Calculated properties

TaCoNi2 (Pmmn) by DFT-r2SCAN → Ta 5d orbital occupancy per atom 4.2, band center ε_5d − EF of occupied Ta states -3.22 eV, Co 3d orbital occupancy per atom 7.8, band center ε_3d − EF of occupied Co states -2.40 eV, Ni 3d orbital occupancy per atom 8.8, band center ε_3d − EF of occupied Ni states -2.39 eV
Am(HF)(BF4)2F (P21/m) by DFT-r2SCAN → H 1s orbital occupancy per atom 0.3, centre of gravity of the occupied H 1s states with respect to the top of the valence band -8.86 eV, F 2p orbital occupancy per atom 5.5, centre of gravity of the occupied F 2p states with respect to the top of the valence band -5.18 eV
TlAg₂PO₄ (No. 23) by DFT-r2SCAN → Tl 6s orbital occupancy per atom 1.9, centre of gravity of the occupied Tl 6s states with respect to the top of the valence band -3.92 eV, Tl 6p orbital occupancy per atom 0.7, centre of gravity of the occupied Tl 6p states with respect to the top of the valence band -4.02 eV, Ag 4d orbital occupancy per atom 9.9, centre of gravity of the occupied Ag 4d states with respect to the top of the valence band -2.32 eV
BaCa₂SnI₈ (No. 10) by r²SCAN+rVV10 → Ba 5p orbital occupancy per atom 6.0, centre of gravity of the occupied Ba 5p states with respect to the top of the valence band -12.66 eV, Sn 5s orbital occupancy per atom 2.0, centre of gravity of the occupied Sn 5s states with respect to the top of the valence band -5.26 eV, Sn 5p orbital occupancy per atom 1.6, I 5p orbital occupancy per atom 5.6
Cu₈Zn (No. 139) by DFT-r2SCAN → Cu 3d orbital occupancy per atom 9.8, band center ε_3d − EF of occupied Cu states -3.12 eV, Zn 3d orbital occupancy per atom 10, band center ε_3d − EF of occupied Zn states -7.74 eV
MnIn(BO₃)₂ (No. 2) by r²SCAN+U → Mn 3d orbital occupancy per atom 4.9, centre of gravity of the occupied Mn 3d states with respect to the top of the valence band -3.61 eV, In 5s orbital occupancy per atom 0.5, centre of gravity of the occupied In 5s states with respect to the top of the valence band -6.24 eV, In 5p orbital occupancy per atom 0.7, centre of gravity of the occupied In 5p states with respect to the top of the valence band -4.72 eV
SrCa₈Pd₆ (No. 148) by DFT-r2SCAN → Pd 4d orbital occupancy per atom 9.7, band center ε_4d − EF of occupied Pd states -2.83 eV
K₃Nd(PO₄)₂ (No. 11) by DFT-r2SCAN → O 2p orbital occupancy per atom 5.1, centre of gravity of the occupied O 2p states with respect to the top of the valence band -2.42 eV
Ni₂SnTe₃ (No. 164) by r²SCAN+rVV10 → Te 5s orbital occupancy per atom 1.9, band center ε_5s − EF of occupied Te states -11.93 eV, Te 5p orbital occupancy per atom 4.2, band center ε_5p − EF of occupied Te states -3.76 eV
LuCu₆O₈I (No. 225) by DFT-r2SCAN → Lu 5d orbital occupancy per atom 1.1, band center ε_5d − EF of occupied Lu states -4.79 eV, Lu 4f orbital occupancy per atom 14, band center ε_4f − EF of occupied Lu states -2.64 eV, Cu 3d orbital occupancy per atom 9.2, band center ε_3d − EF of occupied Cu states -3.14 eV
Na₃CaMgCr₃Si₈O₂₄ (No. 3) by r²SCAN+U → Cr 3d orbital occupancy per atom 4.0, centre of gravity of the occupied Cr 3d states with respect to the top of the valence band -2.15 eV, Si 3p orbital occupancy per atom 0.9, centre of gravity of the occupied Si 3p states with respect to the top of the valence band -5.38 eV, O 2p orbital occupancy per atom 5.2, centre of gravity of the occupied O 2p states with respect to the top of the valence band -3.59 eV
Y₂Co₃CuGe₄ (No. 115) by DFT-r2SCAN → Y 4d orbital occupancy per atom 2.2, band center ε_4d − EF of occupied Y states -2.73 eV, Co 3d orbital occupancy per atom 8.0, band center ε_3d − EF of occupied Co states -1.72 eV, Cu 3d orbital occupancy per atom 9.7, band center ε_3d − EF of occupied Cu states -3.52 eV